| compound | system | theory | result |
|---|---|---|---|
| [Ni(NH2OH)(OH)(H2O)4]⁺ cation in water | octahedral, triplet, ligand bound by 1 amine N, protonated at O on N; ligand, in any protonation state: hydroxylamine | ωB97M-V/SMD//B3LYP-D4 with no outer waters | IAO-derived charge on the nickel atom 1.36 e; Σq_IAO over the NH2OH ligand -0.01 e; mean IAO partial charge on the H₂O ligands 0.08 e; net IAO charge on coordinated hydroxide -0.69 e; max q_IAO(H) 0.432 e; spin population ρ_s(Ni) 1.75 |
| [Ni(C3H4N2)2(OH)(H2O)3]⁺ cation in water | octahedral, triplet, ligand bound by 2 ring N, protonated at ring N ×2; ligand, in any protonation state: imidazole | ωB97M-V/SMD//B3LYP-D4 with no outer waters | IAO-derived charge on the nickel atom 1.35 e; mean intrinsic atomic orbital charge per imidazole ligand 0.13 e; mean IAO partial charge on the H₂O ligands 0.05 e; net IAO charge on coordinated hydroxide -0.75 e; max q_IAO(H) 0.427 e; spin population ρ_s(Ni) 1.75 |